rev-vdW-DF2 gives the reaction WOCl4(g) + 1/2 (CH3)2NNH2(g) → W(s) + CO(g) + 1/2 N2(g) + 4 HCl(g) (remark: this method missed its lab check, putting depositions too far uphill) an electronic reaction energy of 3.23 eV, a reaction free energy with each gas at 1 bar (200 °C) of 0.08 eV, a reaction free energy with each gas at 1 bar (300 °C) of -0.48 eV and a reaction free energy with each gas at 1 bar (400 °C) of -1.03 eV.
rev-vdW-DF2 predicts that the reaction Co(acac)2(g) + 9/5 SiH4(g) → Co(s) + 9/5 SiH3OC(CH3)(CHC(CH3)(O))(g) + 1/5 CO2(g) + 4/5 CH4(g) (acac: acetylacetonate) (remark: this method missed its lab check, putting depositions too far uphill) has an electronic reaction energy of -1.72 eV, a reaction free energy with each gas at 1 bar (200 °C) of -1.75 eV, a reaction free energy with each gas at 1 bar (300 °C) of -1.79 eV and a reaction free energy with each gas at 1 bar (400 °C) of -1.82 eV.
r2SCAN+rVV10//rev-vdW-DF2 predicts that the reaction Ir(hfac)(CO)2(g) + 5 HCOOH(g) → Ir(s) + 2 CO2(g) + 10 CO(g) + 5/2 H2(g) + 6 HF(g) (hfac: hexafluoroacetylacetonate) (remark: this method missed its lab check, putting depositions too far uphill) has an electronic reaction energy of 8.57 eV, a reaction free energy with each gas at 1 bar (200 °C) of -2.92 eV, a reaction free energy with each gas at 1 bar (300 °C) of -5.02 eV and a reaction free energy with each gas at 1 bar (400 °C) of -7.12 eV.